First-principles data

Task: estimate the r2SCAN result for Rb4Cd4O2SeS3 (P1).
Answer: hole mass (harmonic mean over directions) 0.819 m_e and energy of mixing from Rb2Cd2OSe2 and Rb2Cd2OS2 in the C2/m structure 1.699 meV/atom